Calculated properties

According to r2SCAN+rVV10, NbMgCsO4 (#216) has a theoretical density of 3.22 g/cm^3, an energy relative to the most stable decomposition products of 95 meV atom⁻¹ and a cohesive energy of the solid of 5.72 eV atom⁻¹.

According to r2SCAN+rVV10, LiMnP (P42/mmc) has a theoretical density of 3.27 g/cm^3, an energy relative to the most stable decomposition products of 65 meV atom⁻¹ and a cohesive energy of the solid of 3.57 eV atom⁻¹. In experiments on LiMnP (LiMnP type, P4/nmm), the density is 3.05 g/cm³ (measured density).

According to r2SCAN meta-GGA, Zn3Na2RbAs3 (#194) has a theoretical density of 4.29 g/cm^3, an energy relative to the most stable decomposition products of 0 meV atom⁻¹ and a cohesive energy of the solid of 2.32 eV atom⁻¹.

According to r2SCAN meta-GGA, Cs2CuAlF6 (Fm-3m) has a theoretical density of 5.07 g/cm^3, an energy relative to the most stable decomposition products of 125 meV atom⁻¹ and a cohesive energy of the solid of 4.38 eV atom⁻¹.

According to r2SCAN+U, Ca2NiO6As (#36) has a theoretical density of 4.09 g/cm^3 and an energy relative to the most stable decomposition products of 70 meV atom⁻¹.

At the r2SCAN meta-GGA level, Ni3Pb2S2 (I213) shows a theoretical density of 8.41 g/cm^3, a cohesive energy of the solid of 4.01 eV atom⁻¹ and a total DOS at the Fermi energy of 0.405 per eV per atom. Experiment gives Ni3Pb2S2 (shandite, β, R-3m) a density of 8.867 g/cm³ (298 K, X-ray density).

At the r2SCAN meta-GGA level, Nb3Ba2RbO10 (#123) shows a theoretical density of 5.39 g/cm^3, an energy relative to the most stable decomposition products of 0 meV atom⁻¹ and a cohesive energy of the solid of 6.33 eV atom⁻¹.

According to r2SCAN meta-GGA, ZrLiRbF6 (#129) has a theoretical density of 3.44 g/cm^3, an energy relative to the most stable decomposition products of 32 meV atom⁻¹ and a cohesive energy of the solid of 5.14 eV atom⁻¹.

According to r2SCAN+U, NiU3O10 (P-1) has a theoretical density of 7.69 g/cm^3 and an energy relative to the most stable decomposition products of -22 meV atom⁻¹.

At the r2SCAN meta-GGA level, Os3Ta3SiB2 (#189) shows a theoretical density of 16.35 g/cm^3, a cohesive energy of the solid of 7.81 eV atom⁻¹ and a total DOS at the Fermi energy of 0.416 per eV per atom.

At the r2SCAN meta-GGA level, TiTc2O6 (P-31m) shows a theoretical density of 5.98 g/cm^3, an energy relative to the most stable decomposition products of 40 meV atom⁻¹ and a cohesive energy of the solid of 5.99 eV atom⁻¹.

According to r2SCAN meta-GGA, CaNi3Sn2 (P-62m) has a theoretical density of 7.14 g/cm^3, an energy relative to the most stable decomposition products of 3 meV atom⁻¹, a cohesive energy of the solid of 4.11 eV atom⁻¹ and a total DOS at the Fermi energy of 0.40 per eV per atom.